{"formula": "FeNiSi4", "sg": "P4/mmm", "xc": "PET-OMat-S (machine-learned potential)", "lowest zone-center optical phonon frequency (negative if imaginary) [cm^-1]": 145.7}